DFT results

HSE06 ΔSCF on r2SCAN+rVV10 geometries gives a surface Zn atom (bonded to 3 O, and to O of the adsorbate; 1.2 Å below the adsorbate-free surface's top heavy atom) beside the adsorbed product of the step O-Sn(OMe)3* + H2O → O-Sn(OH)(OMe)2* + MeOH (earlier: Sn(OMe)4 monomer binds at O-H and loses OMe as MeOH) on hydroxylated (0001) surface of wurtzite ZnO with 5.6 bridging OH groups per nm² (surface coverage 0.92 nm⁻²) (remark: its lab check passed, but had no case like this; the slab has an unscreened polarization field; the slab's own field lowers the top's lines by roughly 0.2 eV against the substrate's; the product may have lower forms) a Zn 2p3/2 relative binding energy (substrate line set to zero) of 0.38 eV.